cubic Y2O3 (Ia-3), Al on Y's site next to Ca on Y's site, charge 0, spin 1/2, on the Y site with 6 O at a mean 2.28 Å and the Y site with 6 O at a mean 2.28 Å, about C1 symmetry, nucleus: O with 4 Y at 2.23 to 2.35 Å, 2.81 Å from the atom with the most spin; PBEsol on HSE06 geometries (remark: a lower, rearranged state exists); isotropic ¹⁷O hyperfine coupling a -8.07 MHz; axial ¹⁷O hyperfine coupling b (A∥ = a + 2b) -11.8 MHz; quadrupole coupling eQVzz/h of ¹⁷O 1.07 MHz; net spin on the atom (in its Voronoi cell) 0.075 electrons
monoclinic ZrO2 (P21/c), Ni on Zr's site, charge -1, spin 1/2, about C1 symmetry, nucleus: O with 1 Ni at 1.87 Å and 2 Zr at 2.06 to 2.14 Å, 1.87 Å from the atom with the most spin; PBEsol on HSE06 geometries; isotropic ¹⁷O hyperfine coupling a -5.65 MHz; axial ¹⁷O hyperfine coupling b (A∥ = a + 2b) 1.20 MHz; quadrupole coupling eQVzz/h of ¹⁷O -5.55 MHz; net spin on the atom (in its Voronoi cell) -0.005 electrons
B1 MgO, Mg-site Sc neighboring a Mg vacancy defect, charge 0, spin 1/2, about Cs symmetry, nucleus: O with 6 Mg at 2.08 to 2.14 Å, 2.94 Å from the atom with the most spin, mean of 2 alike; DD-PBE0 on HSE06 geometries (remark: HSE06, which gave the structure, may spread the hole too far); isotropic ¹⁷O hyperfine coupling a -2.56 MHz; axial ¹⁷O hyperfine coupling b (A∥ = a + 2b) -4.18 MHz; quadrupole coupling eQVzz/h of ¹⁷O -0.65 MHz; net spin on the atom (in its Voronoi cell) 0.022 electrons
anatase TiO2 (I4_1/amd, no. 141), Ti-site vanadium, charge -1, spin 1, about C2v symmetry, nucleus: O with 3 Ti at 1.90 to 2.01 Å, 4.28 Å from the atom with the most spin, mean of 2 alike; DFT-HSE06; isotropic ¹⁷O hyperfine coupling a -0.56 MHz; axial ¹⁷O hyperfine coupling b (A∥ = a + 2b) 0.12 MHz; quadrupole coupling eQVzz/h of ¹⁷O -1.13 MHz; field-gradient asymmetry η 0.75; net spin on the atom (in its Voronoi cell) 0.001 electrons
HfZrO4 (Pc), Cr on Hf's site, polar orthorhombic phase, Hf and Zr in alternate (001) planes, charge -1, spin 3/2, about C1 symmetry, nucleus: O with 1 Cr at 2.00 Å, 1 Hf at 2.03 Å and 1 Zr at 2.15 Å, 2.0 Å from the atom with the most spin; DFT-HSE06; isotropic ¹⁷O hyperfine coupling a 2.95 MHz; axial ¹⁷O hyperfine coupling b (A∥ = a + 2b) 1.43 MHz; net spin on the atom (in its Voronoi cell) 0.010 electrons; net s spin on the atom (in its PAW sphere) -0.001 electrons; net p spin on the atom (in its PAW sphere) -0.007 electrons
α-quartz SiO2 (P3221), Zr on Si's site next to interstitial O, charge -1, spin 1/2, about C1 symmetry, nucleus: O with 1 Si at 1.79 Å, 1 O at 2.04 Å and 1 Zr at 2.06 Å, part of the defect and with the most spin; DFT-HSE06; isotropic ¹⁷O hyperfine coupling a -31.0 MHz; axial ¹⁷O hyperfine coupling b (A∥ = a + 2b) -96.9 MHz; quadrupole coupling eQVzz/h of ¹⁷O -8.52 MHz; field-gradient asymmetry η 0.47; net spin on the atom (in its Voronoi cell) 0.586 electrons; net s spin on the atom (in its PAW sphere) 0.008 electrons
monoclinic HfO2 (P21/c), Ca on Hf's site next to interstitial Cu, charge 0, spin 1/2, about C1 symmetry, nucleus: O with 1 Cu at 1.94 Å and 3 Hf at 2.15 to 2.21 Å, 1.94 Å from the atom with the most spin; r²SCAN on HSE06 geometries (remark: in a test radical the isotropic part was over 25% off the all-electron value); isotropic ¹⁷O hyperfine coupling a -45.5 MHz; axial ¹⁷O hyperfine coupling b (A∥ = a + 2b) -17.4 MHz
hexagonal La2O3 (P-3m1, no. 164), La-site Ge neighboring an O self-interstitial, charge 0, spin 1/2, about C1 symmetry, nucleus: O with 4 La at 2.31 to 2.62 Å, part of the defect, 5.65 Å from the atom with the most spin; r²SCAN on HSE06 geometries (remark: this charge is never the stable one; in a test radical the isotropic part was over 25% off the all-electron value); isotropic ¹⁷O hyperfine coupling a 0.01 MHz; axial ¹⁷O hyperfine coupling b (A∥ = a + 2b) -0.06 MHz
α-quartz GeO2, O-site F neighboring O-site F, charge -1, spin 1/2, about C1 symmetry, nucleus: O with 2 Ge at 1.72 to 1.82 Å, 4.06 Å from the atom with the most spin; r²SCAN on HSE06 geometries (remark: this charge is never the stable one; in a test radical the isotropic part was over 25% off the all-electron value); isotropic ¹⁷O hyperfine coupling a -49.8 MHz; axial ¹⁷O hyperfine coupling b (A∥ = a + 2b) -12.1 MHz
ZrSiO4 (I41/amd), F on O's site next to interstitial H, charge -1, spin 1/2, about C1 symmetry, nucleus: O with 1 Si at 1.65 Å and 2 Zr at 2.17 to 2.25 Å, 4.49 Å from the atom with the most spin; r²SCAN on HSE06 geometries (remark: in a test radical the isotropic part was over 25% off the all-electron value); isotropic ¹⁷O hyperfine coupling a -7.30 MHz; axial ¹⁷O hyperfine coupling b (A∥ = a + 2b) -0.28 MHz
HfSiO4 (I4_1/amd, no. 141), Hf-site Fe, charge 0, spin 3, about C1 symmetry, nucleus: O with 1 Si at 1.63 Å, 1 Fe at 2.11 Å and 1 Hf at 2.26 Å, 2.11 Å from the atom with the most spin; DD-PBE0 on HSE06 geometries (remark: the ground state is unsure); isotropic ¹⁷O hyperfine coupling a -12.1 MHz; axial ¹⁷O hyperfine coupling b (A∥ = a + 2b) -1.59 MHz; net spin on the atom (in its Voronoi cell) 0.082 electrons
rutile SnO2 (P4_2/mnm, no. 136), Sn-site Al neighboring O-site F, charge +1, spin 1/2, about Cs symmetry, nucleus: O with 1 Al at 2.04 Å and 2 Sn at 2.24 Å, with the most spin; DFT-HSE06; isotropic ¹⁷O hyperfine coupling a -54.3 MHz; axial ¹⁷O hyperfine coupling b (A∥ = a + 2b) -129 MHz; quadrupole coupling eQVzz/h of ¹⁷O -12.8 MHz; field-gradient asymmetry η 0.12; net spin on the atom (in its Voronoi cell) 0.872 electrons; net s spin on the atom (in its PAW sphere) 0.013 electrons
bixbyite In2O3 (Ia-3, no. 206), In-site Mg neighboring In-site Sn, charge +1, spin 1/2, on the In site with 6 O at a mean 2.18 Å and the In site with 6 O at a mean 2.19 Å, about C1 symmetry, nucleus: O with 1 Mg at 2.09 Å and 2 In at 2.29 Å, with the most spin; r²SCAN on HSE06 geometries (remark: in a test radical the isotropic part was over 25% off the all-electron value); isotropic ¹⁷O hyperfine coupling a -84.0 MHz; axial ¹⁷O hyperfine coupling b (A∥ = a + 2b) -99.5 MHz
alpha-Al2O3, O-site Cl neighboring O-site F, charge +1, spin 1/2, about C1 symmetry, nucleus: O with 4 Al at 1.77 to 2.20 Å, 2.2 Å from the atom with the most spin; DFT-HSE06 (remark: this charge is never the stable one); isotropic ¹⁷O hyperfine coupling a -137 MHz; axial ¹⁷O hyperfine coupling b (A∥ = a + 2b) -13.5 MHz; quadrupole coupling eQVzz/h of ¹⁷O -2.44 MHz; field-gradient asymmetry η 0.59; net spin on the atom (in its Voronoi cell) 0.103 electrons; net s spin on the atom (in its PAW sphere) 0.014 electrons
monoclinic Ga2O3, Ga-site Fe neighboring Ga-site Zr, charge +1, spin 5/2, on the Ga site with 6 O at a mean 2.00 Å and the Ga site with 6 O at a mean 2.00 Å, about C1 symmetry, nucleus: O with 3 Ga at 1.87 to 2.09 Å and 1 Fe at 2.05 Å, 2.05 Å from the atom with the most spin; PBEsol on HSE06 geometries; isotropic ¹⁷O hyperfine coupling a -10.8 MHz; axial ¹⁷O hyperfine coupling b (A∥ = a + 2b) -2.90 MHz; quadrupole coupling eQVzz/h of ¹⁷O -2.51 MHz; net spin on the atom (in its Voronoi cell) 0.111 electrons
wurtzite ZnO, Zn-site Cu neighboring an O vacancy defect, charge 0, spin 1/2, about Cs symmetry, nucleus: O with 4 Zn at 1.97 to 2.01 Å, 3.12 Å from the atom with the most spin; r²SCAN on HSE06 geometries (remark: this charge is never the stable one; in a test radical the isotropic part was over 25% off the all-electron value); isotropic ¹⁷O hyperfine coupling a -5.86 MHz; axial ¹⁷O hyperfine coupling b (A∥ = a + 2b) -2.09 MHz